formula, space group, method, volume per atom [Å^3/atom]
Ca2RuIrO6 (calcium ruthenium iridium oxide), P2_1/c, DFT (r2SCAN), 11.4
ZnCo3Fe8O16 (zinc cobalt iron oxide), P-4m2, r2SCAN+U, 10.8